First-principles data

α-cristobalite SiO2(101) with 4.9 single silanols per nm², etch step (*NH)2(*O)SiF + HF(g) + NH3(g) → (*NH)(*O)SiF2···*NH2 + NH3(g) (HF adding across the Si-N back bond, with NH3 as the proton's relay; NH in place of two of the site's O neighbours), 1.63 nm² cell; r2SCAN+rVV10 (remark: not checked against measurements; a proton is already shared or passed in the adsorbed state); initial-state coadsorption energy E$_{coads}$ for both molecules (negative values indicate binding): -1.54 eV